Simulation summary

Au2K3CsAs2 in Pm, #6 was studied in r²SCAN (remark: doubtful), where its hole mass (harmonic mean over directions) equals 2.468 m_e.

Within LMBJ, Zn2CdTe3 in C222_1, #20 is found to have a hole mass (harmonic mean over directions) of 0.310 m_e.

Sr3SSe2 in Immm, #71 was studied in PBEsol+D3(BJ), where its hole mass (harmonic mean over directions) equals 0.410 m_e, its shear modulus (Hill average) equals 33.60 GPa, its Young's modulus (Hill average) equals 83.29 GPa, its Poisson's ratio (Hill average) equals 0.239 and its longitudinal speed of sound in a polycrystal equals 4.664 km/s.

BiSrBaBr in R-3m, #166 was studied in PBEsol, where its hole mass (harmonic mean over directions) equals 2.187 m_e, its shear modulus (Hill average) equals 10.57 GPa, its Young's modulus (Hill average) equals 27.99 GPa, its elastic constant C11 equals 40.85 GPa, its elastic constant C12 equals 23.65 GPa and its elastic constant C13 equals 20.15 GPa.